- Zn3InAlSe6 [R3], -1.5% biaxial strain in the (0001) plane: DFT-r2SCAN hole mass (harmonic mean over directions) 0.662 m_e, median energy of the optical transitions 5.820 eV, energy relative to the unstrained cell 3.600 meV/atom, mean in-plane stress, positive in tension -1.531 GPa
- rhombohedral carbonyl sulfide (COS) [R3m], external pressure of 4.5 GPa: rev-vdW-DF2 hole mass (harmonic mean over directions) 2.532 m_e
- tetragonal Ba3ZnN2O [P4/mmm]: TASK (remark: doubtful) hole mass (harmonic mean over directions) 0.682 m_e
- rhombohedral KInI3 [R3]: TASK hole mass (harmonic mean over directions) 0.936 m_e
- Na3NbO8 [I-42m]: DFT-r2SCAN (remark: doubtful) hole mass (harmonic mean over directions) 4.862 m_e
- SnCd4S3Se2 [R3m]: optB88-vdW hole mass (harmonic mean over directions) 0.391 m_e
- BTe [Fmm2], +2.25% shear strain between [010] and [100]: r2SCAN+rVV10 (remark: doubtful) hole mass (harmonic mean over directions) 0.278 m_e
- Fr2ZrH6 [P-3m1]: DFT-r2SCAN hole mass (harmonic mean over directions) 0.915 m_e, shear modulus (Hill average) 8.17 GPa, Young's modulus (Hill average) 20.20 GPa, elastic constant C11 28.12 GPa, elastic constant C12 9.66 GPa
- monoclinic Cs2In3I2Br3 [C2/m]: DFT-PBEsol hole mass (harmonic mean over directions) 0.790 m_e
- cubic K2AgRhCl6 [Fm-3m]: DFT-r2SCAN hole mass (harmonic mean over directions) 2.496 m_e
- monoclinic SrZrSbAsO8 [Cm]: AM05 (remark: doubtful) hole mass (harmonic mean over directions) 4.380 m_e
- Tl2NbO3F [I4mm]: SCAN+rVV10 hole mass (harmonic mean over directions) 1.681 m_e